First-principles data

We ran SevenNet-l3i5 (machine-learned potential) on a sheet of Al3GaTe2SeS and found that its mixing energy relative to isostructural Ga4Te2SeS and Al4Te2SeS sheets is -13.29 meV per atom.